First-principles data

compound, space group, functional, density of states within about 0.2 eV of the Fermi energy [states/eV per atom]
zirconium aluminum chromium oxide Zr6AlCrO2, "Amm2, orthorhombic", SCAN+rVV10, 0.699
Al2B3As3Sb2, "Imm2, orthorhombic", vdW-DF-cx, 0.068